Calculated properties

inverse trirutile WV₂O₆, Se replacing vanadium (Se_V), 1 in 8; r2SCAN; a-axis length 4.648 Å; c 8.969 Å; average nearest-neighbor distance at the 6-coordinate dopant site 2.080 Å; relative change in mean atomic volume 2.371 %
Ni₃Au₂CuSn₆ (P-31m); r2SCAN; a-axis length 7.081 Å; c 5.251 Å
Ti₄Ru₂NiAl₉ (P4mm); r2SCAN; a-axis length 3.902 Å; c 15.49 Å
Pt₃In (I4/mmm); r2SCAN; a-axis length 4.083 Å; c 7.827 Å; density 17.82 g/cm^3; average nearest-neighbor distance 2.828 Å; shortest interatomic distance 2.828 Å [observed: Pt3In (yixunite, Pm-3m): density 18.33 g/cm³]
Fe5Ir (P4/mmm); r2SCAN; a-axis length 2.913 Å; c 8.738 Å; density 10.56 g/cm^3; average nearest-neighbor distance 2.509 Å; shortest interatomic distance 2.492 Å
HfV2O7 (Pa-3), In substituting for Hf, 1 in 4; r2SCAN; a-axis length 8.903 Å; average nearest-neighbor distance at the 6-coordinate dopant site 2.127 Å; relative change in mean atomic volume 1.011 %
Cu₂CdSnSeTe₃ (Cm); r2SCAN; a-axis length 8.698 Å; lattice constant b 8.711 Å; c 7.445 Å; lattice angle β of the conventional cell 125.3 deg
ZrCoSi (Cmcm); r2SCAN; a-axis length 3.518 Å; lattice constant b 9.686 Å; c 5.151 Å; density 6.744 g/cm^3; average nearest-neighbor distance 2.460 Å; avg. distance from Co to its 6 NNs 2.409 Å
Sr₂MgPt₂Sn₃ (Cm); r2SCAN; a-axis length 11.59 Å; lattice constant b 4.438 Å; c 7.652 Å
ScZn₃AlO₆ (R3m); r2SCAN; a-axis length 3.216 Å; c 41.13 Å
HfZr₆C₂N₅ (Imm2), O replacing N (ON) (site 4 of 5), 1 in 10; r2SCAN; a-axis length 3.265 Å; lattice constant b 4.607 Å; c 22.89 Å; average nearest-neighbor distance at the 6-coordinate dopant site 2.387 Å; relative change in mean atomic volume 0.140 %
Ta₃Nb₂V₂N₇ (P3m1), Sn replacing Nb (Sn_Nb) (site 1 of 2), 25% Sn; r2SCAN (remark: doubtful: the cells may differ in a second way, such as a distortion that only some of them made, so their differences needn't come from the stated change); a-axis length 2.909 Å; c 20.18 Å; average nearest-neighbor distance at the 6-coordinate dopant site 2.665 Å; relative change in mean atomic volume 3.401 %
Cd₂HgZn₃S₆ (P3m1), Ga replacing Zn (GaZn) (site 1 of 3), 1 in 12; r2SCAN; a-axis length 3.983 Å; c 19.77 Å; average nearest-neighbor distance at the 4-coordinate dopant site 2.418 Å; relative change in mean atomic volume 0.817 %
ScMo₂Al₄ (I4/mmm); r2SCAN; a-axis length 6.606 Å; c 5.292 Å; density 4.958 g/cm^3; average nearest-neighbor distance 2.644 Å; avg. distance from Al to its 9 NNs 2.734 Å
K₃Ni₂F₇ (I4/mmm), Ba replacing K (BaK) (9-fold site), 1 in 6; r2SCAN (remark: not the ground state); a-axis length 4.078 Å; c 20.99 Å; average nearest-neighbor distance at the 9-coordinate dopant site 2.757 Å; relative change in mean atomic volume 3.415 %
hafnium indium carbide MAX phase, Ta replacing Hf (TaHf), 6.25% Ta; r2SCAN; a-axis length 3.302 Å; c 14.72 Å; average nearest-neighbor distance at the 3-coordinate dopant site 2.195 Å; relative change in mean atomic volume -0.855 %